First-principles data

DFT-r2SCAN gives hexagonal YRu [No. 194] a product of resistivity and electron mean free path along the least favourable axis of 41.4 ×10⁻¹⁶ Ω m². DFT-r2SCAN predicts that tetragonal Ca₂Ag₃Ga₄Al [No. 115] has a product of resistivity and electron mean free path along the least favourable axis of 17.8 ×10⁻¹⁶ Ω m². DFT-r2SCAN gives LaYCuSi3 [Fmmm] a product of resistivity and electron mean free path along the least favourable axis of 35.0 ×10⁻¹⁶ Ω m². DFT-r2SCAN gives hexagonal TiVAl [No. 194] a product of resistivity and electron mean free path along the least favourable axis of 88.5 ×10⁻¹⁶ Ω m². DFT-r2SCAN gives LaPtCuSi2 [I-4m2] a product of resistivity and electron mean free path along the least favourable axis of 16.1 ×10⁻¹⁶ Ω m². DFT-r2SCAN gives tetragonal YCu₉Si₂ [No. 141] a product of resistivity and electron mean free path along the least favourable axis of 13.8 ×10⁻¹⁶ Ω m². DFT-r2SCAN predicts that tetragonal Zr₄RuRh₃ [No. 139] has a product of resistivity and electron mean free path along the least favourable axis of 9.40 ×10⁻¹⁶ Ω m². DFT-r2SCAN gives tetragonal Ca₂Cu₄GaGe₃ [No. 115] a product of resistivity and electron mean free path along the least favourable axis of 15.1 ×10⁻¹⁶ Ω m². r2SCAN+rVV10 predicts that monoclinic La₆GeTe₅ [No. 12] has a product of resistivity and electron mean free path along the least favourable axis of 24.3 ×10⁻¹⁶ Ω m². DFT-r2SCAN gives monoclinic Sr₂CeBiO₆ [No. 14] a product of resistivity and electron mean free path along the least favourable axis of 44.9 ×10⁻¹⁶ Ω m². DFT-r2SCAN predicts that monoclinic Ti₅O₂ [No. 15] has a product of resistivity and electron mean free path along the least favourable axis of 40.3 ×10⁻¹⁶ Ω m². DFT-r2SCAN predicts that orthorhombic Y₃Zn₃Ga₈ [No. 71] has a product of resistivity and electron mean free path along the least favourable axis of 20.8 ×10⁻¹⁶ Ω m². DFT-r2SCAN predicts that tetragonal Ti₅RuRh₄ [No. 123] has a product of resistivity and electron mean free path along the least favourable axis of 16.5 ×10⁻¹⁶ Ω m². DFT-r2SCAN predicts that orthorhombic YNb₂Ru₅B₂ [No. 65] has a product of resistivity and electron mean free path along the least favourable axis of 32.3 ×10⁻¹⁶ Ω m². r2SCAN+rVV10 gives tetragonal ZrBi₂ [No. 140] a product of resistivity and electron mean free path along the least favourable axis of 75.1 ×10⁻¹⁶ Ω m². r2SCAN+rVV10 gives BaRhAuSb2 [P4/nmm] a product of resistivity and electron mean free path along the least favourable axis of 27.4 ×10⁻¹⁶ Ω m². r2SCAN+rVV10 predicts that triclinic AgSe₆I₂ [No. 2] has a product of resistivity and electron mean free path along the least favourable axis of 180 ×10⁻¹⁶ Ω m². DFT-r2SCAN predicts that rhombohedral Y₂Co₁₄Ga₃ [No. 160] has a product of resistivity and electron mean free path along the least favourable axis of 21.2 ×10⁻¹⁶ Ω m² and a current spin polarization of 91 %. DFT-r2SCAN gives tetragonal TiPd₁₂Cu₃ [No. 123] a product of resistivity and electron mean free path along the least favourable axis of 16.7 ×10⁻¹⁶ Ω m². DFT-r2SCAN gives orthorhombic Zr₃GaN [No. 63] a product of resistivity and electron mean free path along the least favourable axis of 45.2 ×10⁻¹⁶ Ω m². DFT-r2SCAN predicts that tetragonal Hf₃Ru₅B₂ [No. 127] has a product of resistivity and electron mean free path along the least favourable axis of 18.2 ×10⁻¹⁶ Ω m². DFT-r2SCAN predicts that hexagonal V₄FeGaC₂ [No. 187] has a product of resistivity and electron mean free path along the least favourable axis of 47.2 ×10⁻¹⁶ Ω m² and a current spin polarization of -2 %. DFT-r2SCAN gives Ba2SnN2 [Cmce] a product of resistivity and electron mean free path along the least favourable axis of 912 ×10⁻¹⁶ Ω m². DFT-r2SCAN gives monoclinic Y₂Rh₃Ir₃B₄ [No. 10] a product of resistivity and electron mean free path along the least favourable axis of 33.0 ×10⁻¹⁶ Ω m².